DFT results

At the DFT (r2SCAN) level, a two-dimensional (2D) nanosheet of MoTe2 (P2_1/m, no. 11) (3L) shows a density of states within about 0.2 eV of the Fermi level of 0.272 states/eV per atom.